DFT results

When Bi2Sb4Te5Se [P3m1] is calculated with PBE+D4, the volume is 31 Å3/atom.
We ran HSE06+D3(BJ) on ZnSnAsP [Cc] and found that its calculated widest gap in the density of states around EF is 1.159 eV and its calculated energy of the lowest unoccupied state relative to the highest occupied state is 1.159 eV.
We ran DFT (LDA) on a neutral vacant Te site (VTe) (site 5 of 6) in a sheet of Bi2InSbTe6 (20-atom supercell) (remark: doubtful) and found that its E_vac − E_CBM is 4.9 eV.
We ran PET-MAD-S 1.6 (machine-learned potential) on CdPb3Sn2S6 [Pm] and found that its θD from elastic constants is 203.3 K.
When zinc-blende indium bismuthide(110) surface (19.3 Å slab) is calculated with PET-OMat-S (machine-learned potential), the surface energy per unit area is 0.2 J m⁻².
When a 2D sheet of AlBN2 is calculated with SevenNet-0 (machine-learned potential), the average in-plane Young's modulus Y2D is 122.2 N/m.
We ran PW91 on copper thiophosphate [Pmn2_1] (remark: doubtful: it includes the strain energy of another functional's geometry) and found that its formation energy from the elements is -0.3 eV atom⁻¹.
When WTeS [C2/m] is calculated with vdW-DF2, the calculated smallest direct gap is 1.083 eV.
When D019 Mg3Sn(0001) surface (13.0 Å slab) is calculated with DFT-PBE (remark: doubtful: it includes the strain energy of another functional's geometry), the surface energy per unit area is 0.5 J m⁻².
We ran DFT-PBEsol on the (0001) surface of LiZn3 [P63/mmc] (6.4 Å film) and found that its surface energy per unit area is 1.0 J m⁻².
We ran DFT (LDA) on a 2D sheet of boron nitride [P-6m2] (1 layer thick) (remark: doubtful: it includes the strain energy of another functional's geometry) and found that its formation energy from the elements is -1.5 eV atom⁻¹.
We ran PET-MAD-S 1.6 (machine-learned potential) on a neutral vacant Nb site (VNb) in HfNbN2 [Pmma] (32-atom cell, chemical potentials of the pure elements) and found that its defect formation energy is 2.0 eV.
When a 2D sheet of InGaSe2 [P3m1] (thickness of 4 layers) is calculated with PET-OMat-S+D3(BJ) (machine-learned potential), the energy of cleavage is 0.3 J m⁻².
We ran DFT-PBEsol on Cl incorporated on the S sublattice (ClS) in a sheet of TiSSe (1/12 substitution) (remark: doubtful) and found that its electron work function is 5.3 eV.
We ran DFT-PBE on ZnSn2O3 [Cm] and found that its average distance between Zn and its 4 nearest neighbours is 2.116 Å.
We ran rev-vdW-DF2 on a 2D sheet of TaMoS2Se2 [Pm] (thickness of 2 layers) and found that its DOS near EF (about ±0.2 eV) is 0.603 states/eV per atom.
When a 2D sheet of CuSnO2 [P4mm] (thickness of 3 layers) is calculated with DFT-r2SCAN (remark: doubtful), the electron work function is 5.0 eV.
When Ti3Hf2C2N3 [Cm] is calculated with DFT-PBE (remark: doubtful: it includes the strain energy of another functional's geometry), the formation energy from the elements is -1.5 eV atom⁻¹.
When the (100) surface of Ag2BrI [C2/m] (6.4 Å film) is calculated with revPBE (remark: doubtful: it includes the strain energy of another functional's geometry), the surface energy per unit area is 0.1 J m⁻².
When MgCd3Te4(11-20) surface [R3m] (11.5 Å slab) is calculated with DFT (LDA), the calculated band gap is 1.6 eV.
We ran SevenNet-l3i5 (machine-learned potential) on vacancy-ordered double perovskite cesium hafnium chloride and found that its volume is 34 Å3/atom.
We ran PET-OMat-S+D3(BJ) (machine-learned potential) on Cd2As3P [C2] and found that its polycrystalline shear wave velocity is 1.836 km s⁻¹ and its θD from elastic constants is 211.5 K.
We ran SevenNet-0+D3(BJ) (machine-learned potential) on the (100) surface of LaTeF [P4/nmm] (4.3 Å film) and found that its surface energy per unit area is 0.6 J m⁻².
When SrCaO2(11-20) surface [P-6m2] (5.1 Å slab) is calculated with HSE06+D3(BJ), the ionisation energy is 3.2 eV.
We ran DFT-PBE on Sr2Hf2Pb2Bi [Cc] and found that its volume is 31 Å3/atom.
We ran rev-vdW-DF2 on Ta incorporated on the W sublattice (TaW) in WMoSe2Te2 [P-6m2] (1/4 substitution) and found that its cell parameter a is 3.425 Å, its c is 13.53 Å, its average bond length at the dopant site (6 nearest neighbors) is 2.599 Å and its change in average atomic volume is 0.085 %.
When Ag3O4 [P21/c] is calculated with r2SCAN+D3(BJ) (remark: doubtful), the DOS near EF (about ±0.4 eV) is 0.399 states/eV per atom.
We ran vdW-DF2 on H incorporated on the F sublattice (HF) in chromium(III) fluoride [R-3c] (1/24 substitution) and found that its net magnetic moment of the simulation cell (spin only) is 24 Bohr magnetons and its maximum spin magnetic moment on a single atom is 2.769 Bohr magnetons.
When Hf4AgIn [C2/m] is calculated with DFT-PBE, the separation of the closest pair of atoms is 2.982 Å.
When the (11-20) surface of h-MgO [P63/mmc] (5.3 Å film) is calculated with DFT-PBE, the calculated smallest direct gap is 2.952 eV. In the lab, bulk MgO (magnesia, Fm-3m) shows a band gap of 7.8 eV.
We ran rev-vdW-DF2 on a 2D sheet of aluminum monoselenide [C2/m] (thickness of 3 layers) and found that its CBM effective mass is 0.39 m0.
We ran DFT-PBE on Mg2SiGeO6 [R3] and found that its formation energy from the elements is -2.4 eV atom⁻¹.